Ir2W in P21/m by r2SCAN -> formation energy -0.3 eV atom⁻¹
In4S20Sn3Ta3 in Pm by r2SCAN -> atomic volume 24 Å³ per atom
Mg3O8V3 in R-3m by r2SCAN -> shear modulus μ 73 GPa, tensile modulus 191 GPa
Nb2PtTe4 in C2/m by r2SCAN -> magnetic moment per atom 0.0 Bohr magnetons per atom
S3SeSnSr3 in R3m by r2SCAN -> atomic volume 28 Å³ per atom
Sc6V13C18 in R-3 by r2SCAN -> shear modulus μ 173 GPa, tensile modulus 420 GPa
potassium oxalate in Pbam by HSE06 -> computed lowest direct bandgap 4.39 eV
AlBeO4Sc in Pnma, ion: Cu, by: interstitial, directions: 1 by a search for hops corrected in HSE06 (with a learned potential, which alone relaxed some or all structures) -> copper interstitial migration energy along the most favorable pathway (HSE06) 1.20 eV
beta-Li3TaO4 in C2/c, Mg on Li's site by the study of a defect in HSE06 (on r²SCAN's structures) -> HSE06 acceptor ionisation energy of the defect, measured from the top of the valence band 5.25 eV
AsBaHfScSe3 in Pnma by HSE06 -> computed band gap 0.8 eV
La2Pd2Se in P-3m1 by HSE06 -> computed band gap 0.0 eV
Cu7MgV10 in Amm2 by r2SCAN -> mass density 6.90 g/cm^3, decomposition energy (negative if stable) 41 meV per atom, cohesive energy E_c 4.19 eV atom⁻¹, DOS(E_F) 0.68 per eV per atom
MnO6Ti2 in C2/m, (20-3) facet, on: cation, u: Mn 0 by r²SCAN+U with 0 eV on Mn -> energy change upon H2O adsorption on a metal or metalloid ion -1.08 eV, energy change upon NH3 adsorption on a metal or metalloid ion -1.57 eV, adsorption energy difference (H2O minus NH3) at a metal or metalloid cation site 0.49 eV
HfNbSi2SbSe in P4/nmm by r2SCAN -> magnetic moment per atom 0.0 Bohr magnetons per atom
Hf2O3Te in Pcca, ion: O, by: vacancy, directions: 1 by r²SCAN+rVV10 (on a learned potential's structures, which DFT didn't relax again where its forces were small, with any size correction from that potential's own relaxations) (remark: here with no correction for the supercell's size) -> E_m(V_O) along the lowest-barrier path 0.15 eV
Ge4O10Pb in Pnnm, (102) facet by HSE06, as a correction to r²SCAN+rVV10 (remark: about 0.4 eV less on a face of like energy) -> HSE06-calculated ionization energy (IE) 9.05 eV, EA (HSE06, most stable surface) 6.65 eV
SrCdB8O14 in Pm by QSGW with the vertex -> QP energy gap at the vertex-corrected QSGW level 7.55 eV, minimum direct band gap from QSGW with vertex corrections 7.97 eV
TlSrBiTeO6 in F-43m by r²SCAN+rVV10 -> magnetic moment per atom 0.0 Bohr magnetons per atom
AsNaTe in R-3 by r2SCAN -> atomic volume 32 Å³ per atom
Ba4O12ScTaZr2 in I4/mmm by HSE06 -> computed band gap 4.6 eV
Au5Cu2Ni in P4/mmm by r2SCAN -> shear modulus μ 35 GPa, tensile modulus 98 GPa
La16O64PdTi15Tl16 in P4mm by r²SCAN+U+rVV10 -> mass density 7.31 g/cm^3, decomposition energy (negative if stable) 42 meV per atom
C6NaNb8S4 in P2/m by r2SCAN -> formation energy -0.9 eV atom⁻¹
I6PbSn2 in P-31m, Tl_Pb center by r²SCAN+rVV10, against HSE06's band edges (remark: relaxed again to a c axis 8% shorter than its try's) -> defect acceptor level above the valence band edge 0.40 eV, depth of the deepest CTL from the closest band edge 0.40 eV, photon energy ħω_max at the maximum of the defect emission band 1.51 eV, classical carrier capture barrier ΔE_b 1.19 eV